Simulation summary

[r²SCAN] CaNiAl3 (space group P21/m, No. 11): calculated bandgap = 0.0 eV
[r²SCAN] Sr3Al2Sn3 (space group Cmcm, No. 63): lightness (L*) = 76, a* = -2, yellowness (b*) = -4, colour coordinate C* (CIELAB) = 4
[r2SCAN shifted to the HSE06 gap] NaCr(SeO4)2 (space group C2/m): refractive index along a* (λ = 589 nm) = 1.77, refractive index for 589 nm light polarised parallel to the b-axis = 1.79, refractive index n_c at 589 nm = 1.81
[r2SCAN+U shifted to the HSE06 gap] FeIF3 (space group P21/c, No. 14): static refractive index n(0) = 1.82, ion-clamped dielectric constant = 3.30, 589 nm refractive index = 1.96, Δn(λ → ∞) = 0.458, birefringence at 589 nm = 0.591, absorption threshold for vertical transitions at α = 1 μm⁻¹ = 2.23 eV
[r²SCAN] Zr3Rh2PtZn3 (space group P-62m, No. 189): optical dielectric constant (real part, 633 nm) = 3.1, optical dielectric constant (imaginary part, 633 nm) = 21
[r²SCAN] Ba3AgAu2 (space group Cmmm, No. 65): principal component of the electric field gradient at the silver site = 1.64 ×10²¹ V/m², asymmetry parameter of the electric field gradient at Ag = 0.36
[r²SCAN] MgPd6Cu2 (space group P42/mnm, No. 136): mean Mg Bader volume = 5.1 Å3, mean Pd Bader volume = 16.6 Å3, mean Cu Bader volume = 12.0 Å3
[r2SCAN shifted to the HSE06 gap] BaMnSi2S6 (space group C2/c): refractive index at 9° from [001] at a wavelength of 589 nm = 2.36, refractive index at 589 nm nearly normal to the bc plane = 2.41, refractive index for 589 nm light polarised parallel to the b-axis = 2.43
[r²SCAN] Nb3V8Au (space group P3m1): mean Nb Bader volume = 16.7 Å3, mean V Bader volume = 13.3 Å3, mean Au Bader volume = 23.0 Å3
[r²SCAN] LaSnSi (space group Cmcm, No. 63): partial DOS of La 5d states at E_F per eV and La atom = 0.49, partial DOS of La 4f states at E_F per eV and La atom = 0.065, partial DOS of Sn 5s states at E_F per eV and Sn atom = 0.032, partial DOS of Sn 5p states at E_F per eV and Sn atom = 0.45, partial DOS of Si 3p states at E_F per eV and Si atom = 0.18
[r2SCAN+rVV10] Bi6AtO12 (space group R-3, No. 148): saturation magnetisation μ_0M_s = 0.039 T
[r²SCAN] Ti4CoRh3 (space group P4/mmm, No. 123): interband imaginary permittivity ε″ at 3 eV = 22, interband imaginary permittivity ε″ at 5 eV = 12
[r2SCAN+rVV10] C8H8N2Br2 (space group C2/m, No. 12): m_e* at 3° from c = 0.53 m_0, m_e* at 3° from the (100) plane normal = 5.8 m_0, electron effective mass along b = 10 m_0
[r2SCAN+rVV10] Ce7FeBr12 (space group R-3, No. 148): electron DOS mass m_de = 4.3 m_0, effective conduction band density of states (300 K) = 2.2e+20 per cm³, separation between the lowest conduction band and the next one of the same spin = 0.00 eV, hole effective mass = 5.9 m_0, m*_DOS,h = 7.0 m_0, effective density of states for holes at T = 300 K = 4.7e+20 per cm³
[r²SCAN] Ti2RuZn (space group P4/mmm, No. 123): modulus of rigidity = 85.6 GPa, Young's modulus of elasticity = 220 GPa, Poisson ratio = 0.28, ρ_calc = 7.34 g/cm³, B = 166 GPa, universal anisotropy factor A_U = 0.31
[r²SCAN] ScMg2Ni9 (space group R-3m): mean atomic volume = 13 Å³/atom